Calculations on the transition state in the aqueous cleavage of the Ge-H bond of GeH(GeH3)2-H (a cluster model of germanium) by HF (6 further explicit waters, etchant at 1 mol/L, direct path with no adduct; at this point: Ge-F forms, Ge-H breaks and H transfer) with B3LYP-D4/C-PCM yield a Ge-H distance (bond to the leaving group) of 1.873 Å, a magnitude of the imaginary frequency of 1091 cm-1, a Ge-F distance (forming bond) of 2.042 Å and an angle between the forming bond and the bond to the leaving group of 176 degrees.
Calculations on an isolated neutral Si–Zn atom pair (ΔE = E_pair − ΣE_atom, lowest electronic state identified) with scalar-relativistic r²SCAN (remark: not checked against measurements) yield an interaction energy (0.2 Å apart) of 8018.1 eV, an interaction energy (0.25 Å apart) of 5037.0 eV, an interaction energy (0.3 Å apart) of 3292.3 eV, an interaction energy (0.35 Å apart) of 2224.6 eV, an interaction energy (0.4 Å apart) of 1545.1 eV and an interaction energy (0.45 Å apart) of 1107.4 eV.
With r²SCAN+rVV10, we obtain for the band of the antisymmetric C-H stretch of CH3 bonded to Si (6 modes per cell) at the reacting site after the step C-H* + SiMe3(NMe2) → C-SiMe3* + HNMe2 on (111)-oriented diamond with hydrogen termination (one H per topmost C) (lateral cell size 0.9 nm²) (remark: the product may have lower forms) a mean length of the stretching bonds of 1.094 Å and a Cartesian force constant between the bond's two atoms (along the bond) of 30.0 eV/Å².
With rev-vdW-DF2, we obtain for CH3CH2CH2CH2 adsorbed on the Al/Ni-terminated NiAl(110) surface a net Bader charge on the adsorbate of -0.66 e, a work function change on adsorption (one adsorbate per 0.94 nm²) of -0.44 eV and a highest harmonic wavenumber of the adsorbate of 3001 cm-1.
With harmonic transition-state theory on optB88-vdW//rev-vdW-DF2, we obtain for the dissociation of adsorbed MoOCl into adsorbed MoO and Cl on Mo(110) (remark: the same calculation in rev-vdW-DF2 missed its lab check on barriers) a log10 of the forward rate constant in s⁻¹ (200 °C) of 8.5, a log10 of the forward rate constant in s⁻¹ (300 °C) of 9.2, a log10 of the forward rate constant in s⁻¹ (400 °C) of 9.7 and a log10 of the backward rate constant in s⁻¹ (300 °C, per site at unit coverages) of 10.8.
Calculations on a Mo atom (bonded to 6 F) of intact adsorbed MoF6 on bare Co(0001) (coverage 1.19 per nm²) with r²SCAN ΔSCF on r²SCAN+rVV10 geometries (remark: its lab check passed, but had no case like this; its calibration, in a metal, may not carry over; at best metastable, as a reacted form is lower; about the mean of a spin-split line; less sure for a transition metal in a compound) yield a core-level Mo 3d5/2 binding energy (from the Fermi level, calibrated to one measured line) of 229.88 eV.
With HSE06 hybrid DFT, we obtain for the Ge_Si–F_i center in α-quartz SiO2 (charge 0, spin 1/2, about C1 symmetry, nucleus: O with 2 Si at 1.60 to 1.63 Å, 2.45 Å from the atom with the most spin) (remark: HSE06, which gave the structure, may spread the hole too far) an isotropic ¹⁷O hyperfine coupling a of 0.04 MHz, an axial ¹⁷O hyperfine coupling b (A∥ = a + 2b) of -8.00 MHz, a quadrupole coupling eQVzz/h of ¹⁷O of -4.86 MHz, a field-gradient asymmetry η of 0.49, a net spin on the atom (in its Voronoi cell) of 0.041 electrons and a net p spin on the atom (in its PAW sphere) of 0.037 electrons.
With r²SCAN on HSE06 geometries, we obtain for the O_C–H_i center in 4H-SiC (4H polytype, charge 0, spin 1/2, on the quasi-cubic site of C, about C1 symmetry, nucleus: O with 2 Si at 1.64 to 1.65 Å, part of the defect, 2.61 Å from the atom with the most spin) (remark: this charge is never the stable one; in a test radical the isotropic part was over 25% off the all-electron value) an isotropic ¹⁷O hyperfine coupling a of -26.5 MHz and an axial ¹⁷O hyperfine coupling b (A∥ = a + 2b) of -7.35 MHz.
Calculations on the unimolecular decomposition of Si2HCl5(g) to SiCl3SiHCl(g) and Cl(g) (parent molecule: pentachlorodisilane) with B2GP-PLYP-D3(BJ)//ωB97X-D3(BJ) (remark: not checked against measurements) yield a bond dissociation energy at 0 K of 4.53 eV.
With r2SCAN meta-GGA, we obtain for a Sc_Ta center in rock-salt TaC (Fm-3m) (remark: not checked against measurements) an isotropic principal value of the elastic dipole (positive if it expands the crystal) of 2.9 eV.
Calculations on gaseous PH2(SH)⁺ (doublet, cation of: (sulfanyl)phosphine) with ωB97X-D3(BJ) yield a zero-point energy of 0.744 eV, a lowest harmonic wavenumber of 378 cm-1 and a highest harmonic wavenumber of 2699 cm-1.
With r2SCAN meta-GGA, we obtain for an O atom (bonded to 1 Ga and 2 Zn; to 1 Ga and 3 Zn without the defect; 2.24 Å from the defect) at interstitial H (charge -1; as a hydroxyl; nearest metals Zn at 2.4 Å, Zn at 2.4 Å, Ga at 2.5 Å, In at 2.9 Å and Ga at 2.9 Å) in amorphous InGaZnO4 of low density (5.53 g/cm³) (remark: not checked against measurements; a learned potential made the glass; metals trap two of the electrons, and in HSE06 such forms are almost never as stable as charge +1; includes a lasting rearrangement of the glass; without the cell's charged background, about 0.2 eV higher per unit of positive charge; with the core hole its sign may differ) an initial-state O 1s binding-energy shift (relative to its element's mean in the defect-free film) of 0.08 eV and an initial-state O 1s binding-energy shift (relative to the same atom without the defect) of -0.72 eV.
Calculations on an isolated neutral Cd–Au atom pair (interaction energy as a fraction of the bare internuclear repulsion, lowest state identified) with scalar-relativistic r²SCAN (remark: not checked against measurements) yield a screening function (1.5 Å apart) of 0.000989, a screening function (1.6 Å apart) of 0.000667, a screening function (1.8 Å apart) of 0.000273, a screening function (2 Å apart) of 7.9e-05, a screening function (2.2 Å apart) of -1.16e-05 and a screening function (2.4 Å apart) of -4.88e-05.
Calculations on a H_i center in monoclinic ZrO2 (P2_1/c) with DD-RSH-CAM (remark: a lower state may be missing; this method missed its lab check) yield a highest stable charge of 1 e and a lowest stable charge of -1 e.
Calculations on Hf0.5Zr0.5O2 (polar orthorhombic Pca2₁) doped with Gd on 6.25% of the cation sublattice and charge-balanced by vacancies on 1.56% of O sites (biaxially strained (-1%) (001) film, single Hf15Zr15Gd2O63 SQS, coherent polarization reversal by exchange of the polar and nonpolar spacer layers) with r²SCAN+rVV10 (remark: this method missed its lab check; real films switch at far lower fields) yield an intrinsic coercive field from the path's steepest slope (forward) of 11.1 MV/cm and an intrinsic coercive field from the path's steepest slope (backward) of 7.5 MV/cm.
With r²SCAN+rVV10, we obtain for the reaction Hf-O + H2O → Hf-OH + H-O of one molecule with one Hf-O bond in HfSiO4 in non-crystalline form (in the activated complex formed at one typical 2.07 Å bond, where the attacked Hf has 6 O ligands and the departing O binds 3 Hf at 98° and 138° to that bond) (remark: a learned potential made the glass; other bonds change too; the attacked bond doesn't fully break) a Bader charge of the attacked Hf of 2.62 e, a Bader charge of the leaving O of -1.27 e, a Bader charge of the molecule's O of -1.29 e and a Bader charge of the transferred H of 0.63 e.
Calculations on an In atom (bonded to 5 O at 2.07 to 2.18 Å) in am-In2O3 (pristine, quenched model 4) with r²SCAN with semicore states (remark: such values missed their lab check, which had only other elements; a learned potential made the glass) yield a quadrupole coupling C_Q of ¹¹⁵In of 226 MHz.
Calculations on the reaction Al(CH3CH(CH2)CH3)2* + RuCl4* → Al(CH3CH(CH2)CH3)2Cl* + RuCl3* on Al-terminated RuAl(100) with optB88-vdW//rev-vdW-DF2 (remark: this method puts whole depositions too far uphill; a bond is so stretched that an adsorbate may be little more than its pieces) yield a reaction energy (each species adsorbed separately) of -0.73 eV.
With harmonic transition-state theory on RPBE//rev-vdW-DF2, we obtain for the reaction BH2Br* → BH2* + Br* on W(110) a log10 of the forward rate constant in s⁻¹ (200 °C) of 12.4, a log10 of the forward rate constant in s⁻¹ (300 °C) of 12.5, a log10 of the forward rate constant in s⁻¹ (400 °C) of 12.6, a log10 of the backward rate constant in s⁻¹ (300 °C, per site at unit coverages) of 4.1 and a log10 of the reaction probability per collision from the gas (300 °C) of 0.0.
With PBE0-D3(BJ)//ωB97X-D3(BJ), we obtain for the gas-phase dissociative electron attachment e⁻ + AlMe2(SMe) → AlMe2⁻ + SMe (remark: not checked against measurements) a thermochemical threshold energy at 0 K of 3.03 eV.
Calculations on vacant O site near the boundary between non-crystalline SiO2 and non-crystalline InGaZnO4 (1.3 Å into the amorphous InGaZnO4 from interface 1, total charge 0, reaction: the O vacancy + H2 → 2 H on its cations) with RPBE (remark: one path at one site in one model; not checked against measurements) yield a forward barrier of 0.60 eV, a reverse barrier of 0.51 eV and a reaction energy (final less initial state) of 0.09 eV.
With ωB97M-V/C-PCM//B3LYP-D4, we obtain for F⁻-promoted aqueous Si-Si hydrolysis in Si(SiH3)F2-SiH3 (Si cluster model) (3 additional explicit H₂O, etchant at 1 mol L⁻¹, associative reaction path) (remark: this method missed its lab check; the change with temperature is unreliable) a log10 of the Eyring rate per bond in s⁻¹ (80 °C, 1 mol/L of etchant) of 3.4.
With transition-state theory with Eckart tunneling on r²SCAN-D4//ωB97X-D3(BJ), we obtain for the exchange reaction Ga(C2H5)3(g) + SiH2Cl2(g) → Ga(C2H5)2Cl(g) + SiH2ClCH2CH3(g) (remark: not checked against measurements) a log10 of the rate constant in cm³ molecule⁻¹ s⁻¹ (100 °C, high-pressure limit) of -26.8, a log10 of the rate constant in cm³ molecule⁻¹ s⁻¹ (200 °C, high-pressure limit) of -24.4, a log10 of the rate constant in cm³ molecule⁻¹ s⁻¹ (300 °C, high-pressure limit) of -22.9 and a log10 of the rate constant in cm³ molecule⁻¹ s⁻¹ (400 °C, high-pressure limit) of -21.7.
Calculations on the removal of one surface atom as SiH4(g) on rearranged form of bare C54-TiSi2(001), after adsorbing 3.8 H per nm² (1.57 nm² cell) with r²SCAN+rVV10 (remark: not checked against measurements; an upper bound) yield a removal energy (at the easiest site found, with any ligands taken from the surface) of 1.26 eV.